DFT results

Formula	Case	Theory	Remark	O 1s binding energy shift in the initial-state approximation, relative to the O mean in the pristine film [eV]	ΔEB(O 1s, initial state) with respect to the same site in the defect-free cell [eV]
InGaZnO4 (amorphous)	O atom (bonded to 2 Ga and 2 Zn; 3.02 Å from the defect) at an O vacancy (charge +2; the missing O was bonded to 1 In, 2 Ga and 1 Zn; nearest metals In at 2.3 Å, Zn at 2.3 Å, Ga at 2.4 Å, Ga at 2.7 Å and Ga at 2.9 Å)	r2SCAN	not checked against measurements; a learned potential made the glass; includes a lasting rearrangement of the glass; without the cell's charged background, about 0.2 eV higher per unit of positive charge; with the core hole its sign may differ	-0.23	0.06